Calculated properties

NbIr [P4/mmm]; DFT-PBE; modulus of rigidity (G): 106.7 GPa; elastic modulus: 282 GPa; vs measured: Young's modulus = 268 GPa (L1_0)
Co2ZrAl [Fm-3m]; DFT (r2SCAN); modulus of rigidity (G): 98.4 GPa; elastic modulus: 242 GPa
scandium oxysulfide (Sc₂O₂S) [P6₃/mmc, No. 194]; DFT (r2SCAN); modulus of rigidity (G): 75 GPa; elastic modulus: 193 GPa
Ni₂EuB₆ [Cmmm, No. 65]; DFT-PBE; modulus of rigidity (G): 130 GPa; elastic modulus: 320 GPa